{"compound": "trigonal Sc2HfRu2", "space_group": "P-3m1, #164", "method": "r2SCAN", "volume [A^3/atom]": 19.4}